{"compound": "RuO₄/α-cristobalite SiO₂(101) with 4.9 Si–CH₃ nm⁻²", "system": "non-dissociative adsorption, θ = 0.61 nm⁻²", "method": "RPA@PBEsol//r²SCAN+rVV10", "remark": "not checked against measurements; at best metastable, as a reacted form is lower in r2SCAN+rVV10", "adsorption energy, defined as E(adsorbate/surface) − E(surface) − E(free adsorbate) [eV]": -0.22}
{"compound": "wurtzite GaN with 20.8% B on the cation sublattice", "system": "zero stress, one Ga₃₈B₁₀N₄₈ SQS supercell, best unconstrained minimum-energy path found for switching 48 f.u.", "method": "LDA", "remark": "not checked against measurements", "switching barrier Eb [meV per formula unit]": 119.1}
{"compound": "the reaction Si(CH3)(N(C(CH3)(NCH3))(CH3))* → Me-amd* + SiCH3* on Ni(111)", "system": "Me-amd: N,N'-dimethylacetamidinate", "method": "RPBE//rev-vdW-DF2", "Ea from the adsorbed reactant [eV]": 0.20}
{"compound": "Si(111) with each topmost Si atom capped by a single H", "system": "band of the N-C stretch of CH2 bonded to C and N (mixed with the N-C stretch of CH3 bonded to N; skeletal bend at Hf bonded to three N and Si; 3 modes per cell) at the reacting site after the step Si-H* + Hf(NEtMe)4 → Si-Hf(NEtMe)3* + HNEtMe, 1.2 nm² surface cell", "method": "r²SCAN+rVV10", "remark": "not checked against measurements; this method's intensities are noisy on Si and Ge, and weak ones by twofold or more; the product may have lower forms", "absolute IR intensity A per cell (E-field perpendicular to the surface) [km/mol]": 13}
{"compound": "gas-phase reaction Si(hmds)(OMe)3 → Si(OMe)3 + hmds", "system": "hmds: bis(trimethylsilyl)amido", "method": "PBE0-D3(BJ)", "r(Si-N), leaving ligand, reactant geometry [Å]": 1.710, "total Wiberg-Mayer bond order to the leaving ligand": 0.85, "relaxed force constant of the bond that breaks [N/m]": 418, "Q_Bader(L), L = leaving ligand, reactant geometry [e]": -0.76, "vertical electronic dissociation energy (unrelaxed fragments) [kJ mol⁻¹]": 525}
{"compound": "gas-phase electron–TaHCl₄ collision process yielding the TaHCl₃⁺ fragment ion, a neutral Cl atom and 2 free electrons", "method": "r²SCAN-D4//ωB97X-D3(BJ)", "remark": "not checked against measurements", "thermodynamic threshold (T = 0 K) [eV]": 11.39}
{"compound": "the gas-phase reaction Sc(dmp)3 → Sc(dmp)2 + dmp", "system": "dmp: 3-dimethylaminopropyl", "method": "a collision-limit estimate on ωB97M-V//PBE0-D3(BJ)", "remark": "not checked against measurements; the functionals disagree widely", "log10 of the upper limit to the high-pressure-limit rate constant (s⁻¹) at 200 °C": -14.4, "log10 of the upper limit to the high-pressure-limit rate constant (s⁻¹) at 300 °C": -8.0, "log10 of the upper limit to the high-pressure-limit rate constant (s⁻¹) at 400 °C": -3.5}
{"compound": "amorphous form of InGaZnO₄", "system": "H atom (of a hydroxyl; nearest O at 0.979 and 1.89 Å; its O has Zn at 2.02 Å (which has 5 O), Zn at 2.08 Å (4 O), In at 2.39 Å (6 O)) at interstitial H (charge +1; as a hydroxyl; nearest metals Zn at 2.4 Å, Zn at 2.5 Å, Zn at 2.5 Å, In at 2.7 Å and Ga at 2.9 Å)", "method": "LAK on r²SCAN geometries", "remark": "such values missed their lab check, which had only other elements; a learned potential made the glass", "²H QCC (C_Q) [MHz]": 0.250, "EFG asymmetry parameter η": 0.04}
{"compound": "CH₃C(CH)CH₂* dissociation into CH₃CCH* and CH₂* on Cu(111)", "method": "optB88-vdW//rev-vdW-DF2", "remark": "the same calculation in rev-vdW-DF2 missed its lab check", "Ea from the adsorbed reactant [eV]": 1.53}
{"compound": "an O vacancy near the interface of amorphous Al2O3 on bixbyite In2O3(001)", "system": "7.3 Å into the bixbyite In2O3 from interface 1, total charge 0, reaction: the O vacancy + H2 → 2 H on its cations", "method": "RPBE", "remark": "one path at one site in one model; an end point may not be fully relaxed; may include a change elsewhere in the stack; not checked against measurements", "transition-state energy relative to the isolated neutral site and gas-phase H₂ [eV]": 2.34, "EFS − E(site⁰) − E(H₂, gas) [eV]": 1.20}
{"compound": "Mo substituting for Rh at the Σ5 (310)[001] symmetric tilt grain boundary in RhAl with the CsCl structure", "system": "X_Rh substitutional at the GB, distance to GB plane 1.3 Å, one X atom per 0.84 nm²", "method": "r2SCAN", "remark": "not checked against measurements", "energy change on moving the solute from a substitutional site in bulk RhAl to the segregation site [eV]": 0.11}
{"compound": "the aqueous reaction HCl + Ge(OH)3(OGe(OH)3) → GeCl(OH)3 + Ge(OH)4", "system": "undissociated molecules at 1 mol/L in pure water, no explicit solvent", "method": "PBE0-D3(BJ)/SMD//B3LYP-D4", "remark": "checked against only a few measurements", "reaction Gibbs energy ΔrG at 25 °C [kJ mol⁻¹]": -38.5}